Relaxed structures from a DFT study of As on Ga's site at the P core of the Lomer edge dislocation in GaP (F-43m)

They can include metastable forms and reference structures, such as a clean host or a free molecule. Learned potentials proposed many of the starting structures, and made any amorphous part.

The defect in the dipole's cell (AsGa279P280, charge +1, net moment 1 μB), relaxed in r2SCAN:
560
Lattice="19.1433 -19.3605 -1.9294 19.1434 19.3605 1.9258 0 0 15.4207" pbc="T T T"
Ga 19.185 -17.294 0.002
P 17.384 -15.857 0.003
P 21.197 -15.912 -0.001
Ga 19.657 -11.77 -0.002
Ga 23.493 -11.804 -0.001
Ga 15.907 -11.678 -0.002
Ga 12.146 -11.518 -0.002
P 25.489 -10.455 0
P 21.592 -10.388 -0.002
P 10.207 -10.263 -0.001
P 14.075 -10.268 -0.002
P 17.815 -10.338 -0.003
Ga 8.291 -6.428 0.001
Ga 12.12 -6.426 -0.001
Ga 15.867 -6.313 -0.003
Ga 19.581 -6.228 -0.001
Ga 23.43 -6.214 0
Ga 27.337 -6.132 -0.022
Ga 31.365 -6.133 -0.021
P 10.205 -5.176 0
P 6.467 -5.025 0.003
P 13.945 -5.024 -0.004
P 17.647 -4.841 -0.003
P 21.448 -4.828 -0.004
P 25.318 -4.765 -0.011
P 33.384 -4.766 -0.011
P 29.352 -4.691 -0.036
Ga 8.983 -1.207 0.004
Ga 11.426 -1.21 -0.002
Ga 5.333 -0.786 0.002
Ga 15.081 -0.787 -0.001
Ga 1.492 -0.708 0.003
Ga 18.922 -0.709 0.001
Ga 22.789 -0.661 0.003
Ga 35.913 -0.66 0.001
Ga 26.687 -0.554 -0.007
Ga 32.012 -0.554 -0.006
P 18.796 -18.644 1.925
Ga 17.591 -14.503 1.93
Ga 21.402 -14.547 1.927
P 23.411 -13.199 1.927
P 19.548 -13.134 1.927
P 15.835 -13 1.925
Ga 10.207 -8.975 1.927
Ga 14.067 -8.978 1.926
Ga 17.819 -9 1.925
Ga 21.594 -9 1.926
Ga 25.48 -9.018 1.924
Ga 29.351 -9.019 1.92
P 8.273 -7.715 1.929
P 12.141 -7.713 1.926
P 15.939 -7.627 1.925
P 19.682 -7.594 1.926
P 23.521 -7.613 1.927
P 27.412 -7.55 1.92
Ga 10.202 -3.903 1.927
Ga 6.566 -3.717 1.931
Ga 13.846 -3.715 1.923
Ga 17.462 -3.485 1.925
Ga 21.274 -3.453 1.924
Ga 25.209 -3.372 1.921
Ga 33.493 -3.372 1.921
Ga 29.351 -3.193 1.892
P 8.457 -2.44 1.931
P 11.951 -2.444 1.927
P 4.92 -2.123 1.928
P 15.494 -2.124 1.926
P 19.274 -2.061 1.925
P 23.129 -2.03 1.923
P 35.573 -2.029 1.922
P 27.131 -1.919 1.907
P 31.57 -1.919 1.907
Ga 7.87 1.837 1.929
Ga 12.542 1.834 1.928
Ga 3.898 2.021 1.929
Ga 16.516 2.019 1.929
Ga 20.373 2.065 1.93
Ga 24.149 2.132 1.936
Ga 34.553 2.133 1.933
Ga 27.702 2.555 1.913
Ga 31.003 2.557 1.912
P 10.206 2.992 1.928
P 6.002 3.334 1.928
P 14.411 3.331 1.928
P 18.361 3.446 1.929
P 22.174 3.502 1.932
P 25.759 3.759 1.924
P 32.945 3.762 1.923
P 29.352 4.105 1.92
Ga 8.269 7.423 1.927
Ga 12.146 7.422 1.928
Ga 16.064 7.554 1.929
Ga 19.901 7.589 1.929
Ga 23.651 7.681 1.927
Ga 27.413 7.842 1.925
P 10.207 8.889 1.928
P 14.069 8.905 1.93
P 17.966 8.97 1.929
P 21.743 9.02 1.928
P 25.483 9.09 1.927
Ga 23.689 13.046 1.929
Ga 16.128 13.146 1.93
Ga 19.976 13.132 1.929
P 18.11 14.533 1.925
P 21.911 14.519 1.927
Ga 27.376 -6.112 3.848
Ga 31.326 -6.112 3.848
P 29.351 -4.641 3.83
Ga 26.777 -0.579 3.848
Ga 31.925 -0.578 3.847
P 34.054 0.787 3.85
P 28.232 1.286 3.85
P 30.473 1.288 3.85
Ga 33.042 5.084 3.85
Ga 29.351 5.351 3.848
Ga 19.176 -17.298 3.853
P 17.371 -15.867 3.853
P 21.19 -15.915 3.853
Ga 19.659 -11.767 3.853
Ga 23.497 -11.8 3.853
Ga 15.906 -11.678 3.853
Ga 12.144 -11.519 3.854
P 21.594 -10.387 3.853
P 25.493 -10.447 3.853
P 10.207 -10.264 3.855
P 14.074 -10.269 3.853
P 17.815 -10.339 3.853
Ga 8.29 -6.427 3.856
Ga 12.121 -6.425 3.853
Ga 15.871 -6.311 3.851
Ga 19.59 -6.224 3.852
Ga 23.445 -6.206 3.852
P 10.206 -5.176 3.855
P 6.464 -5.025 3.858
P 13.948 -5.024 3.851
P 17.654 -4.841 3.852
P 21.462 -4.826 3.852
P 25.347 -4.766 3.851
P 33.355 -4.766 3.851
Ga 8.985 -1.201 3.858
Ga 11.424 -1.204 3.853
Ga 5.324 -0.787 3.856
Ga 15.09 -0.788 3.854
Ga 1.475 -0.711 3.855
Ga 18.94 -0.712 3.854
Ga 22.823 -0.669 3.853
Ga 35.879 -0.668 3.851
P 7.431 0.514 3.855
P 12.982 0.51 3.854
P 3.525 0.672 3.855
P 16.889 0.671 3.854
P 20.762 0.716 3.854
P 24.648 0.786 3.852
Ga 10.207 4.462 3.856
Ga 6.158 4.72 3.856
Ga 14.255 4.718 3.856
Ga 18.155 4.812 3.857
Ga 21.967 4.856 3.859
Ga 25.662 5.081 3.851
P 8.25 5.979 3.856
P 12.164 5.978 3.856
P 16.146 6.159 3.857
P 20.01 6.224 3.857
P 23.724 6.358 3.854
P 27.42 6.561 3.852
P 31.282 6.562 3.851
Ga 14.079 10.341 3.854
Ga 17.964 10.359 3.857
Ga 21.739 10.358 3.856
Ga 25.49 10.38 3.855
P 16.038 11.747 3.857
P 23.619 11.732 3.856
P 12.147 11.809 3.85
P 19.875 11.765 3.856
Ga 18.284 15.908 3.853
Ga 22.095 15.876 3.854
P 20.283 17.3 3.853
P 18.796 -18.644 5.781
Ga 17.591 -14.503 5.776
Ga 21.403 -14.546 5.778
P 23.413 -13.197 5.779
P 19.548 -13.135 5.778
P 15.835 -13.001 5.781
Ga 10.207 -8.975 5.782
Ga 14.068 -8.977 5.78
Ga 17.821 -8.999 5.779
Ga 21.598 -8.997 5.78
Ga 25.486 -9.013 5.78
Ga 29.351 -9.018 5.78
P 8.272 -7.714 5.783
P 12.141 -7.713 5.781
P 15.941 -7.626 5.779
P 19.686 -7.592 5.78
P 23.527 -7.608 5.78
P 27.418 -7.547 5.78
Ga 10.202 -3.901 5.782
Ga 6.565 -3.716 5.786
Ga 13.846 -3.715 5.778
Ga 17.466 -3.485 5.78
Ga 21.281 -3.452 5.78
Ga 25.217 -3.37 5.78
Ga 33.485 -3.369 5.78
Ga 29.351 -3.215 5.78
P 8.457 -2.44 5.783
P 11.952 -2.444 5.779
P 4.917 -2.125 5.783
P 15.497 -2.125 5.781
P 19.279 -2.063 5.781
P 23.137 -2.031 5.781
P 35.565 -2.03 5.779
P 27.146 -1.927 5.78
P 31.556 -1.927 5.78
Ga 7.867 1.837 5.783
Ga 12.545 1.833 5.781
Ga 3.892 2.019 5.782
Ga 16.522 2.017 5.782
Ga 20.383 2.061 5.782
Ga 24.17 2.114 5.781
Ga 34.532 2.117 5.779
Ga 27.702 2.564 5.78
Ga 31.003 2.566 5.78
P 10.206 2.992 5.782
P 5.999 3.334 5.782
P 14.414 3.33 5.783
P 18.367 3.443 5.782
P 22.188 3.492 5.782
P 25.759 3.762 5.781
P 32.945 3.765 5.779
P 29.352 4.111 5.78
Ga 8.271 7.429 5.781
Ga 12.143 7.428 5.782
Ga 16.06 7.559 5.783
Ga 19.899 7.591 5.783
Ga 23.652 7.68 5.782
Ga 27.414 7.84 5.781
P 10.207 8.898 5.78
P 14.065 8.912 5.783
P 17.964 8.972 5.784
P 21.743 9.02 5.783
P 25.484 9.089 5.782
Ga 23.685 13.048 5.784
Ga 19.968 13.136 5.782
Ga 16.114 13.154 5.782
P 18.096 14.534 5.781
P 21.904 14.519 5.782
Ga 19.185 -17.294 7.704
P 17.384 -15.857 7.703
P 21.197 -15.913 7.705
Ga 19.658 -11.77 7.705
Ga 23.497 -11.8 7.706
Ga 15.908 -11.678 7.707
Ga 12.146 -11.518 7.709
P 21.593 -10.388 7.705
P 25.493 -10.448 7.706
P 10.207 -10.264 7.709
P 14.076 -10.269 7.707
P 17.816 -10.339 7.706
Ga 8.29 -6.427 7.71
Ga 12.122 -6.425 7.708
Ga 15.872 -6.311 7.706
Ga 19.59 -6.224 7.707
Ga 23.445 -6.206 7.707
Ga 27.376 -6.112 7.712
Ga 31.326 -6.112 7.712
P 10.206 -5.176 7.709
P 6.464 -5.025 7.712
P 13.948 -5.024 7.706
P 17.654 -4.841 7.708
P 21.462 -4.827 7.708
P 25.347 -4.766 7.709
P 33.355 -4.766 7.709
P 29.351 -4.641 7.73
Ga 8.985 -1.202 7.71
Ga 11.424 -1.205 7.705
Ga 5.324 -0.787 7.71
Ga 15.09 -0.788 7.708
Ga 1.475 -0.711 7.71
Ga 18.94 -0.712 7.708
Ga 22.823 -0.669 7.709
Ga 35.879 -0.668 7.707
Ga 26.777 -0.579 7.713
Ga 31.925 -0.578 7.712
P 7.432 0.514 7.71
P 12.982 0.51 7.709
P 3.525 0.672 7.71
P 16.889 0.671 7.709
P 20.762 0.716 7.709
P 24.648 0.785 7.71
P 34.054 0.787 7.708
P 28.232 1.285 7.711
P 30.474 1.288 7.71
Ga 10.207 4.464 7.708
Ga 6.16 4.722 7.708
Ga 14.253 4.719 7.709
Ga 18.154 4.812 7.708
Ga 21.967 4.855 7.705
Ga 25.662 5.081 7.71
Ga 33.042 5.083 7.709
Ga 29.351 5.351 7.712
P 8.251 5.981 7.709
P 12.163 5.981 7.709
P 16.144 6.16 7.709
P 20.01 6.224 7.708
P 23.724 6.357 7.709
P 27.42 6.56 7.709
P 31.282 6.561 7.708
Ga 14.073 10.347 7.71
Ga 17.959 10.362 7.71
Ga 21.736 10.36 7.71
Ga 25.489 10.381 7.709
P 23.617 11.733 7.71
P 12.14 11.813 7.709
P 16.031 11.751 7.71
P 19.872 11.767 7.71
Ga 18.277 15.909 7.709
Ga 22.092 15.876 7.709
P 20.278 17.299 7.709
P 18.818 -18.637 9.633
Ga 17.593 -14.502 9.633
Ga 21.404 -14.547 9.634
P 23.413 -13.199 9.633
P 19.549 -13.134 9.634
P 15.836 -13 9.636
Ga 10.207 -8.975 9.637
Ga 14.068 -8.978 9.634
Ga 17.819 -9 9.633
Ga 21.594 -9.001 9.633
Ga 25.48 -9.019 9.635
Ga 29.351 -9.019 9.64
P 8.273 -7.715 9.637
P 12.141 -7.713 9.635
P 15.939 -7.627 9.633
P 19.683 -7.594 9.633
P 23.521 -7.614 9.632
P 27.412 -7.551 9.64
Ga 10.201 -3.903 9.636
Ga 6.566 -3.717 9.64
Ga 13.846 -3.715 9.632
Ga 17.462 -3.485 9.635
Ga 21.275 -3.453 9.637
Ga 25.209 -3.372 9.64
Ga 33.493 -3.372 9.639
P 8.458 -2.44 9.636
P 11.95 -2.445 9.632
P 4.92 -2.123 9.638
P 15.494 -2.124 9.636
P 19.274 -2.061 9.637
P 23.129 -2.03 9.638
P 35.573 -2.029 9.637
Ga 7.87 1.838 9.636
Ga 12.542 1.833 9.634
Ga 3.898 2.021 9.635
Ga 16.516 2.019 9.634
Ga 20.373 2.065 9.633
Ga 24.149 2.132 9.627
Ga 34.553 2.133 9.625
Ga 27.703 2.554 9.648
Ga 31.003 2.557 9.648
P 10.206 2.993 9.635
P 6.002 3.335 9.635
P 14.41 3.331 9.636
P 18.361 3.446 9.635
P 22.174 3.502 9.631
P 25.759 3.758 9.637
P 32.945 3.761 9.636
P 29.352 4.104 9.64
Ga 8.271 7.428 9.637
Ga 12.143 7.428 9.637
Ga 16.061 7.558 9.636
Ga 19.9 7.589 9.636
Ga 23.651 7.68 9.636
Ga 27.413 7.842 9.636
P 10.207 8.898 9.638
P 14.065 8.912 9.636
P 17.965 8.97 9.636
P 21.742 9.02 9.636
P 25.482 9.09 9.636
Ga 23.685 13.048 9.638
Ga 19.968 13.135 9.637
Ga 16.114 13.154 9.637
P 18.096 14.534 9.637
P 21.904 14.519 9.637
Ga 29.351 -3.193 9.668
P 27.131 -1.92 9.654
P 31.57 -1.919 9.653
Ga 19.187 -17.293 11.563
P 17.385 -15.858 11.563
P 21.199 -15.912 11.562
Ga 19.657 -11.77 11.562
Ga 23.493 -11.804 11.561
Ga 15.908 -11.677 11.563
Ga 12.146 -11.518 11.564
P 25.489 -10.455 11.56
P 21.592 -10.388 11.561
P 10.207 -10.263 11.564
P 14.076 -10.268 11.563
P 17.816 -10.338 11.562
Ga 8.291 -6.428 11.565
Ga 12.12 -6.426 11.563
Ga 15.868 -6.313 11.56
Ga 19.582 -6.228 11.56
Ga 23.43 -6.214 11.559
Ga 27.337 -6.133 11.582
Ga 31.365 -6.134 11.581
P 10.205 -5.176 11.564
P 6.467 -5.025 11.567
P 13.946 -5.024 11.56
P 17.647 -4.841 11.563
P 21.448 -4.828 11.564
P 25.318 -4.766 11.571
P 33.384 -4.766 11.571
P 29.353 -4.691 11.596
Ga 8.983 -1.207 11.565
Ga 11.427 -1.21 11.56
Ga 5.333 -0.785 11.564
Ga 15.082 -0.787 11.562
Ga 1.493 -0.708 11.563
Ga 18.922 -0.709 11.561
Ga 22.789 -0.661 11.559
Ga 35.913 -0.66 11.557
Ga 26.687 -0.555 11.568
Ga 32.012 -0.554 11.566
P 7.438 0.516 11.564
P 12.976 0.511 11.563
P 3.537 0.676 11.564
P 16.878 0.675 11.563
P 20.74 0.723 11.561
P 24.599 0.811 11.553
P 34.101 0.811 11.551
P 28.228 1.261 11.571
P 30.479 1.265 11.571
Ga 10.207 4.462 11.563
Ga 6.159 4.72 11.563
Ga 14.253 4.718 11.564
Ga 18.153 4.812 11.563
Ga 21.966 4.856 11.562
Ga 25.66 5.081 11.564
Ga 33.044 5.083 11.563
Ga 29.351 5.354 11.564
P 8.251 5.979 11.563
P 12.164 5.978 11.563
P 16.144 6.159 11.563
P 20.009 6.224 11.564
P 23.723 6.358 11.564
P 27.418 6.561 11.564
P 31.284 6.562 11.562
Ga 14.079 10.341 11.565
Ga 17.964 10.358 11.563
Ga 21.738 10.358 11.564
Ga 25.49 10.38 11.564
P 16.038 11.746 11.562
P 23.618 11.732 11.565
P 12.147 11.809 11.569
P 19.875 11.765 11.563
Ga 18.284 15.908 11.565
Ga 22.096 15.876 11.564
P 20.284 17.3 11.564
P 18.818 -18.637 13.494
Ga 17.593 -14.502 13.492
Ga 21.404 -14.547 13.491
P 23.412 -13.199 13.49
P 19.549 -13.134 13.491
P 15.836 -13 13.491
Ga 10.207 -8.975 13.492
Ga 14.067 -8.978 13.49
Ga 17.819 -9 13.49
Ga 21.592 -9.001 13.49
Ga 25.469 -9.032 13.49
P 8.273 -7.714 13.493
P 12.141 -7.713 13.491
P 15.939 -7.626 13.489
P 19.682 -7.593 13.49
P 23.519 -7.614 13.49
P 27.405 -7.577 13.49
Ga 10.201 -3.906 13.492
Ga 6.573 -3.719 13.496
Ga 13.838 -3.717 13.488
Ga 17.437 -3.487 13.49
Ga 21.211 -3.455 13.491
Ga 25.062 -3.359 13.49
Ga 33.639 -3.36 13.49
As 29.354 -3.149 13.49
P 8.462 -2.44 13.494
P 11.946 -2.445 13.49
P 4.935 -2.121 13.493
P 15.479 -2.122 13.491
P 19.236 -2.057 13.491
P 23.032 -2.021 13.491
P 35.669 -2.021 13.49
P 26.871 -1.887 13.49
P 31.83 -1.887 13.49
Ga 7.872 1.838 13.493
Ga 12.54 1.834 13.491
Ga 3.9 2.021 13.492
Ga 16.514 2.019 13.492
Ga 20.371 2.066 13.492
Ga 24.149 2.132 13.491
Ga 34.553 2.133 13.489
Ga 27.705 2.556 13.49
Ga 31.001 2.559 13.49
P 10.206 2.993 13.492
P 6.003 3.335 13.492
P 14.409 3.331 13.492
P 18.359 3.447 13.492
P 22.173 3.501 13.492
P 25.76 3.758 13.491
P 32.945 3.761 13.49
P 29.352 4.107 13.49
Ga 8.269 7.423 13.492
Ga 12.146 7.422 13.492
Ga 16.064 7.554 13.491
Ga 19.9 7.589 13.492
Ga 23.65 7.681 13.492
Ga 27.413 7.842 13.491
P 10.207 8.889 13.491
P 14.069 8.905 13.49
P 17.966 8.97 13.492
P 21.742 9.02 13.492
P 25.482 9.091 13.492
Ga 23.689 13.046 13.493
Ga 16.128 13.146 13.489
Ga 19.976 13.132 13.491
P 18.11 14.533 13.493
P 21.911 14.519 13.492
P 7.437 0.516 15.421
P 12.976 0.511 15.42
P 3.536 0.676 15.421
P 16.878 0.675 15.421
P 20.74 0.723 15.422
P 24.599 0.811 15.43
P 34.102 0.811 15.428
P 28.227 1.262 15.41
P 30.479 1.265 15.41
Ga 10.207 4.461 15.421
Ga 6.159 4.72 15.42
Ga 14.254 4.717 15.421
Ga 18.154 4.812 15.421
Ga 21.966 4.856 15.421
Ga 25.66 5.081 15.418
Ga 33.044 5.083 15.417
Ga 29.351 5.355 15.416
P 8.25 5.978 15.42
P 12.164 5.977 15.42
P 16.145 6.159 15.421
P 20.009 6.224 15.421
P 23.723 6.358 15.419
P 27.418 6.561 15.418
P 31.284 6.562 15.417
Ga 10.208 10.326 15.42
Ga 14.09 10.328 15.42
Ga 17.966 10.358 15.421
Ga 21.739 10.359 15.421
Ga 25.49 10.381 15.42
P 16.039 11.746 15.42
P 23.619 11.733 15.421
P 12.154 11.784 15.42
P 19.876 11.766 15.42
Ga 18.346 15.906 15.42
Ga 22.12 15.874 15.42
P 20.322 17.304 15.419
